Crystal  Space group  Case  Functional  Remark  Result
hafnium oxide (HfO₂)  -  recoil event initiated on the oxygen sublattice, baddeleyite-type monoclinic cell, a < b < c, β = 99°, recoil atom bonded to 3 Hf, 192-atom supercell at 0 K, PKA direction [-0.48 0.21 1], 46° off the direction to a bonded neighbour, impact parameter 1.1 Å to the O atom 2.5 Å ahead, single trajectory, PKA energy 88.7 eV  r²SCAN molecular dynamics  the pseudopotentials are a few % off in the closest collision  distance of the primary knock-on atom (PKA) from its initial position at 27.49 fs 5.00 Å; distance of the primary knock-on atom (PKA) from its initial position at 41.47 fs 4.32 Å; distance of the primary knock-on atom (PKA) from its initial position at 61.79 fs 4.18 Å; distance of the primary knock-on atom (PKA) from its initial position at 92.92 fs 4.58 Å; distance of the primary knock-on atom (PKA) from its initial position at 138.65 fs 3.85 Å; distance of the primary knock-on atom (PKA) from its initial position at 207.67 fs 4.06 Å
cubic aluminum arsenide (AlAs)  F-43m, No. 216  recoil event initiated on the aluminum sublattice, 144-atom simulation box at 0 K, one trajectory at recoil energy 11.9 eV, 4 bonded As neighbours, knock-on direction tilted approx. 3° from [110] and 38° from the direction towards one of them, Al atom 4.0 Å forward along the recoil axis and 0.2 Å off it  r²SCAN molecular dynamics  -  distance of the primary knock-on atom (PKA) from its initial position at 37.33 fs 2.46 Å; distance of the primary knock-on atom (PKA) from its initial position at 53.33 fs 3.15 Å; distance of the primary knock-on atom (PKA) from its initial position at 82.07 fs 3.77 Å; distance of the primary knock-on atom (PKA) from its initial position at 120.8 fs 4.34 Å; distance of the primary knock-on atom (PKA) from its initial position at 183.79 fs 4.96 Å; distance of the primary knock-on atom (PKA) from its initial position at 271.44 fs 5.09 Å
boron nitride (BN)  -  recoil event initiated on the nitrogen sublattice, hexagonal BN structure, bonded to 3 B, 192-atom cell at 0 K, at r2SCAN+rVV10's lattice, kicked about 3° off [11-20], 33° from pointing at a bonded neighbour, on a line that passes 0.1 Å from the N atom 2.5 Å ahead, one trajectory after a recoil of 32.6 eV  r²SCAN molecular dynamics  -  distance of the primary knock-on atom (PKA) from its initial position at 2.66 fs 0.54 Å; distance of the primary knock-on atom (PKA) from its initial position at 3.76 fs 0.72 Å; distance of the primary knock-on atom (PKA) from its initial position at 5.64 fs 0.98 Å; distance of the primary knock-on atom (PKA) from its initial position at 7.93 fs 1.23 Å; distance of the primary knock-on atom (PKA) from its initial position at 11.66 fs 1.53 Å; distance of the primary knock-on atom (PKA) from its initial position at 17.36 fs 1.82 Å
cubic gallium antimonide (GaSb)  F-43m, No. 216  recoil event initiated on the antimony sublattice, PKA bonded to 4 Ga, 144-atom supercell, T = 0 K, recoil about 3° off [-1-1-1] and 3° from the direction to a bonded neighbor, impact parameter 0.1 Å with the Ga atom 2.6 Å ahead, single trajectory at a PKA energy of 8.29 eV  r²SCAN molecular dynamics  -  distance of the primary knock-on atom (PKA) from its initial position at 8.04 fs 0.29 Å; distance of the primary knock-on atom (PKA) from its initial position at 11.25 fs 0.40 Å; distance of the primary knock-on atom (PKA) from its initial position at 18.1 fs 0.62 Å; distance of the primary knock-on atom (PKA) from its initial position at 26.53 fs 0.82 Å; distance of the primary knock-on atom (PKA) from its initial position at 35.44 fs 0.95 Å; distance of the primary knock-on atom (PKA) from its initial position at 50.74 fs 1.01 Å
WSe2  -  recoiling Se atom, 2H polytype, bonded to 3 W, 150-atom cell at 0 K, at r2SCAN+rVV10's lattice, kicked along [0.8 -1 0.2 -0.14], 60° from pointing at a bonded neighbour, on a line that passes 1.5 Å from the Se atom 3.0 Å ahead, one trajectory after a recoil of 15.7 eV  r²SCAN molecular dynamics  may be off, as a trajectory didn't conserve energy well  distance of the primary knock-on atom (PKA) from its initial position at 6.66 fs 0.41 Å; distance of the primary knock-on atom (PKA) from its initial position at 8.53 fs 0.52 Å; distance of the primary knock-on atom (PKA) from its initial position at 12.38 fs 0.74 Å; distance of the primary knock-on atom (PKA) from its initial position at 18.51 fs 1.08 Å; distance of the primary knock-on atom (PKA) from its initial position at 27.65 fs 1.51 Å; distance of the primary knock-on atom (PKA) from its initial position at 40.94 fs 2.06 Å
indium gallium arsenide (InGaAs₂)  -  recoil event initiated on the arsenic sublattice, CuAu-ordered ZB, first shell 2 Ga and 2 In, 144 atoms per supercell, 0 K, recoil direction roughly 3° from [111], 70° off the closest bond, b = 2.2 Å from the As atom 3.3 Å downstream, single run, E_R = 9.95 eV  r²SCAN molecular dynamics  -  distance of the primary knock-on atom (PKA) from its initial position at 60.95 fs 2.47 Å; distance of the primary knock-on atom (PKA) from its initial position at 90.76 fs 2.98 Å; distance of the primary knock-on atom (PKA) from its initial position at 135.76 fs 3.34 Å; distance of the primary knock-on atom (PKA) from its initial position at 203.26 fs 3.49 Å; distance of the primary knock-on atom (PKA) from its initial position at 300.76 fs 3.38 Å
antimony telluride (Sb₂Te₃)  -  recoil event initiated on the tellurium sublattice, tetradymite-type (R-3m), 3-fold Sb coordination of the PKA, 140 atoms, 0 K, r2SCAN+rVV10 lattice constants, PKA launched ~3° from the reversed direction of one bond, 86° from the nearest PKA→neighbour bond vector, polar angle 122° from c, passing 1.2 Å from the Te atom 3.7 Å along its path, one run with E_PKA = 11.9 eV  r²SCAN molecular dynamics  -  distance of the primary knock-on atom (PKA) from its initial position at 7.85 fs 0.33 Å; distance of the primary knock-on atom (PKA) from its initial position at 10.52 fs 0.44 Å; distance of the primary knock-on atom (PKA) from its initial position at 15.9 fs 0.67 Å; distance of the primary knock-on atom (PKA) from its initial position at 24.13 fs 1.00 Å; distance of the primary knock-on atom (PKA) from its initial position at 35.54 fs 1.45 Å; distance of the primary knock-on atom (PKA) from its initial position at 51.55 fs 2.00 Å
tungsten disulfide (WS₂)  -  recoil event initiated on the tungsten sublattice, 2H polytype (6 S neighbours), 150-atom box at 0 K on the r2SCAN+rVV10 lattice, knock-on aimed ~3° off one bond and away from its partner, 42° from head-on at a bonded neighbour, 47° from the c axis, clearing the S atom 3.8 Å ahead by 1.3 Å, single 20.6 eV knock-on run  r²SCAN molecular dynamics  -  distance of the primary knock-on atom (PKA) from its initial position at 93.05 fs 2.57 Å; distance of the primary knock-on atom (PKA) from its initial position at 142.19 fs 3.16 Å; distance of the primary knock-on atom (PKA) from its initial position at 209.08 fs 3.65 Å; distance of the primary knock-on atom (PKA) from its initial position at 316.09 fs 3.05 Å; distance of the primary knock-on atom (PKA) from its initial position at 470.03 fs 2.72 Å; distance of the primary knock-on atom (PKA) from its initial position at 708.54 fs 3.12 Å
aluminum fluoride (AlF₃)  -  recoil event initiated on the fluorine sublattice, α-AlF₃, 2-fold coordinated by Al, 176-atom supercell at 0 K, recoil along [0.7 0.3 -1 0.95], 28° from the nearest bond direction, impact parameter 0.8 Å to the F atom 5.0 Å ahead, single trajectory at 42.8 eV recoil energy  r²SCAN molecular dynamics  -  distance of the primary knock-on atom (PKA) from its initial position at 30.38 fs 2.47 Å; distance of the primary knock-on atom (PKA) from its initial position at 45.27 fs 3.19 Å; distance of the primary knock-on atom (PKA) from its initial position at 67.17 fs 3.55 Å; distance of the primary knock-on atom (PKA) from its initial position at 103.35 fs 3.81 Å; distance of the primary knock-on atom (PKA) from its initial position at 150.91 fs 3.65 Å; distance of the primary knock-on atom (PKA) from its initial position at 227.29 fs 4.18 Å
cubic gallium phosphide (GaP)  F-43m, No. 216  recoil event initiated on the gallium sublattice, PKA bonded to 4 P, 144-atom supercell, T = 0 K, recoil about 3° off [111] and 3° from the direction to a bonded neighbor, impact parameter 0.1 Å with the P atom 2.4 Å ahead, single trajectory at a PKA energy of 14.3 eV  r²SCAN molecular dynamics  -  distance of the primary knock-on atom (PKA) from its initial position at 6.63 fs 0.41 Å; distance of the primary knock-on atom (PKA) from its initial position at 8.52 fs 0.52 Å; distance of the primary knock-on atom (PKA) from its initial position at 12.66 fs 0.74 Å; distance of the primary knock-on atom (PKA) from its initial position at 17.6 fs 0.92 Å; distance of the primary knock-on atom (PKA) from its initial position at 25.84 fs 1.11 Å; distance of the primary knock-on atom (PKA) from its initial position at 38.61 fs 1.28 Å